DFT results

We ran r2SCAN+rVV10 on C$_{16}$H$_{26}$Cu$_{2}$N$_{4}$O$_{12}$(010) surface (space group P$\bar{1}$) (terminated by H (out of H$_{2}$O) over half a layer of H, C, HO (out of H$_{2}$O) and H) and found that its computed gap at face is 1.16 eV.
When Al on Zr's site in Hf3ZrO8 (space group I-42m) is calculated with r2SCAN with HSE06 band edges, the zero phonon line (electron capture at charge 0) is 5.18 eV, the relaxation energy (electron capture at charge 0) is 1.89 eV, the mean phonon energy (electron capture at charge 0) is 49 meV, the lower bound on the Huang Rhys factor (electron capture at charge 0) is 38.4, the classical barrier to nonradiative capture (electron capture at charge 0) is 1.43 eV and the emission peak if radiative (electron capture at charge 0) is 3.29 eV.
When N on Se's site in zinc-blende MgSe (space group F-43m) is calculated with HSE06 hybrid DFT (remark: further charges may be stable), the transition level above valence band (0/-1) is 0.74 eV and the transition level below conduction band (0/-1) is 2.93 eV.
We ran r2SCAN meta-GGA on an isolated Pd impurity in distrontium rhodate (space group I4$_{1}$/acd) (remark: it replaces Rh; with a chemical potential of -1.2 eV for the replaced atom) and found that its heat of solution from its element is -0.03 eV.